{"compound": "GeBi2Te4", "system": "atomically thin sheet", "method": "PBEsol", "remark": "doubtful", "ionization energy [eV]": 4.65}
{"compound": "tetragonal TiWO5", "space_group": "I4mm, #107", "system": "on the lattice of SnWO5", "method": "PBE", "average nearest-neighbor distance [Å]": 1.897, "⟨dNN⟩ (Ti site, 5-fold coordination) [Å]": 1.965}
{"compound": "V2WGe6", "space_group": "C222", "method": "RPBE", "volume per atom [Å^3/atom]": 15.6}
{"compound": "orthorhombic BaCoOSe", "space_group": "Cmcm, #63", "system": "+1.2% biaxial strain in the (001) plane", "method": "PBEsol", "magnetic moment per atom [Bohr magnetons per atom]": 0.73}
{"compound": "rhombohedral CuAc4HgGe2", "space_group": "R-3m, #166", "method": "PET-OMat-S (machine-learned potential)", "lowest zone-center optical phonon frequency (negative if imaginary) [cm^-1]": 37.79}
{"compound": "tetragonal LaAlO3", "space_group": "I4/mcm, #140", "system": "+3% uniaxial strain along [001], other dimensions held", "method": "PET-MAD-S 1.6 (machine-learned potential)", "ΔE vs. the undeformed cell [meV/atom]": 8.487, "axial stress under uniaxial loading (tensile positive) [GPa]": 8.119}
{"compound": "Dy4CoCd", "space_group": "F-43m", "method": "PBE", "lattice parameter a [Å]": 13.42}
{"compound": "orthorhombic BaBiO2Cl", "space_group": "Cmcm, #63", "system": "on the lattice of PbBiO2Cl", "method": "LDA", "average nearest-neighbor distance [Å]": 2.418, "⟨dNN⟩ (Ba site, 4-fold coordination) [Å]": 2.522}
{"compound": "hexagonal BaP2", "space_group": "P6/mmm, #191", "method": "LAK", "electronic density of states near the Fermi level (within about 0.2 eV) [states/eV per atom]": 0.421}
{"compound": "rhombohedral AgCrTe2", "space_group": "R3m, #160", "system": "+2% biaxial strain in the (0001) plane", "method": "SevenNet-l3i5 (machine-learned potential)", "ΔE vs. the undeformed cell [meV/atom]": 4.461, "average in-plane normal stress (+ tensile, − compressive) [GPa]": 1.361}
{"compound": "orthorhombic ordered W0.75Mo0.25Ge0.25Si1.75", "space_group": "Pmm2, #25", "method": "optB88-vdW", "electronic density of states near the Fermi level (within about 0.4 eV) [states/eV per atom]": 0.159}
{"compound": "InSbSTe2", "system": "atomically thin sheet, on the lattice of BiSbSTe2", "method": "LDA", "average nearest-neighbor distance [Å]": 2.808, "vertical height h between the lowest and highest atoms [Å]": 6.637, "⟨dNN⟩ (In site, 6-fold coordination) [Å]": 2.940}
{"compound": "TaSe2", "system": "atomically thin sheet", "method": "LDA", "computed electronic band gap [eV]": 0.00}
{"compound": "ordered MoSe0.5S1.5", "system": "atomically thin sheet, +1.6% biaxial strain in its plane", "method": "GFN1-xTB (tight binding)", "harmonic average of the effective mass of holes over crystal directions [m_e]": 1.199, "ΔE vs. the undeformed cell [meV/atom]": 5.143, "mean in-plane stress (σxx + σyy)/2 (negative in compression) [N/m]": 1.591}
{"compound": "trigonal WNb3S7Se", "space_group": "P3m1, #156", "system": "+0.5% biaxial strain in the (0001) plane", "method": "PBE+D3(BJ)", "ΔE vs. the undeformed cell [meV/atom]": 0.526, "average in-plane normal stress (+ tensile, − compressive) [GPa]": 1.171}
{"compound": "rhombohedral RhPt", "space_group": "R-3m, #166", "system": "+2.4% shear strain between [1-100] and [11-20]", "method": "LDA", "electronic density of states near the Fermi level (within about 0.2 eV) [states/eV per atom]": 1.673, "Fermi-surface average of vF [10⁵ m/s]": 4.356}
{"compound": "trigonal InSbCl3I3", "space_group": "P3, #143", "system": "on the lattice of BiSbCl3I3", "method": "PBE+D3(BJ)", "computed smallest direct gap [eV]": 2.141}
{"compound": "CaCO3", "space_group": "Ama2", "system": "+2% biaxial strain in the (001) plane", "method": "SCAN", "remark": "doubtful", "harmonic average of the effective mass of holes over crystal directions [m_e]": 2.991}
{"compound": "CsSnClI2", "space_group": "Pmmm", "system": "+1% biaxial strain in the (001) plane", "method": "PBEsol", "volume per atom [Å^3/atom]": 41.1}
{"compound": "monoclinic ordered HfW0.5Mo0.5N2", "space_group": "C2/m, #12", "method": "PBE", "volume per atom [Å^3/atom]": 10.9}
{"compound": "orthorhombic MgHf2O5", "space_group": "Cmcm, #63", "method": "r2SCAN", "computed electronic band gap [eV]": 5.52}
{"compound": "NbWTe4", "system": "atomically thin sheet", "method": "r2SCAN+SOC", "work function Φ [eV]": 5.00}
{"compound": "hexagonal GaN", "lab value": "electronic permittivity = 5.35", "method": "PBEsol", "lowest zone-center optical phonon frequency (negative if imaginary) [cm^-1]": 137.9, "average electronic part of the relative permittivity": 5.835}
{"compound": "Cs2PbF6", "space_group": "Fm-3m", "system": "at 1 GPa", "method": "HSE06@PBE", "computed smallest direct gap [eV]": 5.768}